First-principles data

GB diffusion of Ta in fcc Rh, Σ9 (221)[1-10] symmetric tilt boundary by RPBE (remark: the same calculation in r2SCAN missed its lab check) => diffusion barrier of the Ta_RhV_Rh pair along [1-10] 1.16 eV, diffusion barrier of the Ta_RhV_Rh pair along [11-4] 1.19 eV, activation energy for migration of the Ta interstitial or interstitialcy along [1-10] 1.00 eV, activation energy for migration of the Ta interstitial or interstitialcy along [11-4] 1.40 eV